{"formula": "InP–In0.125Al0.75Ga0.125As heterointerface grown on InP(001)", "xc": "HSE06 + spin-orbit coupling", "conduction band offset (second layer relative to the first layer) [eV]": 0.460, "valence band offset (first layer relative to the second layer) [eV]": -0.184, "calculated band gap of the first layer [eV]": 1.384, "calculated band gap of the second layer [eV]": 1.660}
{"formula": "Mg0.625Zn0.375S–Ge heterointerface grown on Ge(110)", "xc": "HSE06 + spin-orbit coupling", "remark": "this method failed a lab check: barrier for electrons", "conduction band offset (second layer relative to the first layer) [eV]": -0.316}
{"formula": "InP–InP0.875As0.125 heterointerface grown on InP(001)", "xc": "HSE06 + spin-orbit coupling", "conduction band offset (second layer relative to the first layer) [eV]": -0.058, "valence band offset (first layer relative to the second layer) [eV]": -0.092, "calculated band gap of the first layer [eV]": 1.384, "calculated band gap of the second layer [eV]": 1.234}
{"formula": "MgTe0.3125Se0.6875–MgTe0.625S0.375 heterointerface grown on MgTe0.3125Se0.6875(001)", "xc": "HSE06 + spin-orbit coupling", "conduction band offset (second layer relative to the first layer) [eV]": 0.169, "valence band offset (first layer relative to the second layer) [eV]": -0.276, "calculated band gap of the first layer [eV]": 2.861, "calculated band gap of the second layer [eV]": 2.754}
{"formula": "Al0.5625Ga0.4375N/GaN on AlN(0001)", "xc": "HSE06 + spin-orbit coupling", "conduction band offset (second layer relative to the first layer) [eV]": -0.690, "calculated band gap of the first layer [eV]": 4.539, "calculated band gap of the second layer [eV]": 3.325}
{"formula": "ZnSe–Zn0.875Cd0.125S0.1875Se0.8125 heterointerface grown on ZnSe(001)", "xc": "HSE06 + spin-orbit coupling", "conduction band offset (second layer relative to the first layer) [eV]": -0.125, "valence band offset (first layer relative to the second layer) [eV]": 0.067, "calculated band gap of the first layer [eV]": 2.323, "calculated band gap of the second layer [eV]": 2.265}
{"formula": "In0.3125Al0.3125Ga0.375As0.625Sb0.375–In0.75Al0.1875Ga0.0625As0.5Sb0.5 heterointerface grown on GaSb(001)", "xc": "HSE06 + spin-orbit coupling", "conduction band offset (second layer relative to the first layer) [eV]": -0.113, "valence band offset (first layer relative to the second layer) [eV]": -0.049, "calculated band gap of the first layer [eV]": 0.620, "calculated band gap of the second layer [eV]": 0.457}
{"formula": "Al0.375Ga0.625As0.5625Sb0.4375–In0.125Ga0.875As0.5625Sb0.4375 heterointerface grown on InP(001)", "xc": "HSE06 + spin-orbit coupling", "conduction band offset (second layer relative to the first layer) [eV]": -0.411, "valence band offset (first layer relative to the second layer) [eV]": -0.182, "calculated band gap of the first layer [eV]": 1.216, "calculated band gap of the second layer [eV]": 0.623}
{"formula": "Mg0.9375Cd0.0625S–CdSe heterointerface grown on InP(001)", "xc": "HSE06 + spin-orbit coupling", "conduction band offset (second layer relative to the first layer) [eV]": -1.454, "valence band offset (first layer relative to the second layer) [eV]": -1.263, "calculated band gap of the first layer [eV]": 4.022, "calculated band gap of the second layer [eV]": 1.304}
{"formula": "Mg0.375Zn0.625S–MgS heterointerface grown on GaAs(110)", "xc": "HSE06 + spin-orbit coupling", "conduction band offset (second layer relative to the first layer) [eV]": 0.531, "valence band offset (first layer relative to the second layer) [eV]": 0.732, "calculated band gap of the first layer [eV]": 3.269, "calculated band gap of the second layer [eV]": 4.532}
{"formula": "Al0.8125In0.1875P–GaAs heterointerface grown on GaAs(001)", "xc": "HSE06 + spin-orbit coupling", "conduction band offset (second layer relative to the first layer) [eV]": 0.140, "valence band offset (first layer relative to the second layer) [eV]": -0.874, "calculated band gap of the first layer [eV]": 2.039, "calculated band gap of the second layer [eV]": 1.304}
{"formula": "BaTiO3–LaLu0.5Al0.5O3 heterointerface grown on La0.5Bi0.5ScO3(001)", "xc": "a dielectric-dependent hybrid + spin-orbit coupling", "remark": "this method failed a lab check: barrier for electrons", "conduction band offset (second layer relative to the first layer) [eV]": 3.071}